Computed values

At the DFT-LDA level, La2PdZnSb2O2 (P-4m2) shows a density of states N(E) averaged over approximately EF ± 0.2 eV of 0.286 states/eV per atom.
According to r²SCAN, Gd2Au2In (P4/mbm) has a density of states N(E) averaged over approximately EF ± 0.2 eV of 0.525 states/eV per atom, a polycrystalline shear modulus in the Voigt-Reuss-Hill approximation of 36.65 GPa, a Hill-averaged Young's modulus of 96.23 GPa, an elastic modulus C11 of 125.2 GPa, an elastic modulus C12 of 68.20 GPa and an elastic modulus C13 of 67.24 GPa.
According to AM05, TiAu2 (I4/mmm) (+1.5% equibiaxial strain in (110), other strain components zero) (remark: doubtful: the smearing may have much effect on the result) has a density of states N(E) averaged over approximately EF ± 0.2 eV of 0.706 states/eV per atom, a spin polarization near the Fermi level of 23.97 % and a max. atomic spin moment ms of 0.226 Bohr magnetons.
At the GGA-PBEsol level, LiPtNiGa (F-43m) shows a density of states N(E) averaged over approximately EF ± 0.2 eV of 0.455 states/eV per atom and a mean Fermi speed of 5.277 10⁵ m/s.
At the DFT-LDA level, NiWP2 (P6_3/mmc) shows a density of states N(E) averaged over approximately EF ± 0.2 eV of 0.249 states/eV per atom.
According to GGA-PBEsol, ReCoIn (I4mm) has a density of states N(E) averaged over approximately EF ± 0.2 eV of 0.983 states/eV per atom, a mean Fermi speed of 2.357 10⁵ m/s, a spin polarization near the Fermi level of -29.80 %, a polycrystalline shear modulus in the Voigt-Reuss-Hill approximation of 70.35 GPa, a Hill-averaged Young's modulus of 188.7 GPa and an elastic modulus C11 of 313.1 GPa.
According to N12, La2Rh4CoBi3 (P-4m2) has a density of states N(E) averaged over approximately EF ± 0.2 eV of 0.887 states/eV per atom and a max. atomic spin moment ms of 1.619 Bohr magnetons.
At the HSE level, Mo2PtS6 (P-3m1) (on the lattice of Zr2PtS6) shows a density of states N(E) averaged over approximately EF ± 0.2 eV of 0.215 states/eV per atom.
According to HSE, Hf4Co3Au (Pm) (on the lattice of Hf4Pt3Au) has a density of states N(E) averaged over approximately EF ± 0.2 eV of 0.556 states/eV per atom.
At the WC level, Ru3Ni (Pmm2) (+0.75% isotropic strain within the (001) plane) shows a density of states N(E) averaged over approximately EF ± 0.2 eV of 1.025 states/eV per atom and a mean Fermi speed of 3.523 10⁵ m/s.
According to r²SCAN, MgTaIr2 (Fm-3m) has a density of states N(E) averaged over approximately EF ± 0.2 eV of 0.888 states/eV per atom and a mean Fermi speed of 3.290 10⁵ m/s.
According to vdW-DF-cx, AgCu2I4 (P-42m) (under 1 GPa pressure) has a density of states N(E) averaged over approximately EF ± 0.2 eV of 0.727 states/eV per atom.
At the mBEEF level, Zr3GeO (Cmcm) shows a density of states N(E) averaged over approximately EF ± 0.2 eV of 0.359 states/eV per atom.
At the r²SCAN level, Al2Ga2N3As (P3m1) shows a density of states N(E) averaged over approximately EF ± 0.2 eV of 0.091 states/eV per atom.
At the SOGGA level, MnGaGe (P4/nmm) (+1% isotropic strain within the (001) plane) shows a density of states N(E) averaged over approximately EF ± 0.2 eV of 0.685 states/eV per atom, a spin polarization near the Fermi level of -54.09 % and a max. atomic spin moment ms of 1.762 Bohr magnetons. In experiments on unstrained MnGaGe (Cu2Sb type, P4/nmm), the ordered moment is 1.66 μB (for Mn, M(I) site).
At the MS1 level, NbMn2Fe (P4/mmm) shows a density of states N(E) averaged over approximately EF ± 0.2 eV of 0.944 states/eV per atom, a mean Fermi speed of 3.019 10⁵ m/s, a spin polarization near the Fermi level of 27.18 % and a max. atomic spin moment ms of 1.716 Bohr magnetons.
At the MS0 level, Co2AlSn2 (P-3m1) shows a density of states N(E) averaged over approximately EF ± 0.2 eV of 0.334 states/eV per atom.
According to HSE, Ge3Si4C3 (Cm) (under 12 GPa pressure) (remark: doubtful: the k-mesh, or the interpolation on it, may be too coarse) has a density of states N(E) averaged over approximately EF ± 0.2 eV of 0.096 states/eV per atom.
According to r²SCAN, Ni2Ag2In5Bi (P3m1) (under 1.5 GPa pressure) has a density of states N(E) averaged over approximately EF ± 0.2 eV of 0.450 states/eV per atom.
According to SOGGA11, AgTlRuF6 (F-43m) (remark: doubtful: the average over energy may be far from the value at the Fermi level itself, and can even change the other way) has a density of states N(E) averaged over approximately EF ± 0.2 eV of 0.864 states/eV per atom.
According to DFT-LDA, Ta2Si (I4/mcm) (ε_[110] = +2.4%, uniaxial) has a density of states N(E) averaged over approximately EF ± 0.2 eV of 0.568 states/eV per atom.
At the r²SCAN level, TiBi2Sb (Cmc2_1) (at the lattice parameters of HfBi2Sb) shows a density of states N(E) averaged over approximately EF ± 0.2 eV of 0.553 states/eV per atom, a polycrystalline shear modulus in the Voigt-Reuss-Hill approximation of 24.35 GPa, a Hill-averaged Young's modulus of 62.58 GPa, a νH of 0.285, a polycrystalline longitudinal sound velocity of 2.985 km s⁻¹ and a shear sound speed (polycrystalline) of 1.637 km s⁻¹.
According to HSE, YbMnIn5 (P4/mmm) (remark: 4f moments left out) has a density of states N(E) averaged over approximately EF ± 0.2 eV of 0.319 states/eV per atom and a max. atomic spin moment ms of 4.077 Bohr magnetons.
At the r2SCAN-L level, CoReAs2 (P6_3/mmc) shows a density of states N(E) averaged over approximately EF ± 0.2 eV of 0.677 states/eV per atom.
According to r²SCAN, HgBeP (P6_3/mmc) (at the lattice parameters of NaBeP) has a density of states N(E) averaged over approximately EF ± 0.2 eV of 0.278 states/eV per atom.
According to GGA-PBEsol, Mn2Fe3In4 (P-3m1) (at 12 GPa) has a density of states N(E) averaged over approximately EF ± 0.2 eV of 0.633 states/eV per atom, a spin polarization near the Fermi level of -19.17 % and a max. atomic spin moment ms of 2.888 Bohr magnetons.
At the MS2 level, K2TaBr6 (Fm-3m) (-1.5% isotropic strain within the (001) plane) shows a density of states N(E) averaged over approximately EF ± 0.2 eV of 0.974 states/eV per atom.
According to MS-B86bl, In3BSb4 (P4/mmm) (remark: doubtful) has a density of states N(E) averaged over approximately EF ± 0.2 eV of 0.494 states/eV per atom.
According to HSE, Ni5PdGe3 (Amm2) (remark: doubtful: it relaxed to a cell whose proportions differ from the given one's by over 8%) has a density of states N(E) averaged over approximately EF ± 0.2 eV of 0.189 states/eV per atom.
At the MGGAC level, Ti3TaSn2 (P-3m1) shows a density of states N(E) averaged over approximately EF ± 0.2 eV of 0.672 states/eV per atom.
According to GGA-PBEsol, CrPt6Sb (P4/mmm) has a density of states N(E) averaged over approximately EF ± 0.2 eV of 1.042 states/eV per atom, a spin polarization near the Fermi level of 55.76 % and a max. atomic spin moment ms of 2.748 Bohr magnetons.
According to AM05, Zr2AuNiCu2In2 (P-4m2) has a density of states N(E) averaged over approximately EF ± 0.2 eV of 0.238 states/eV per atom.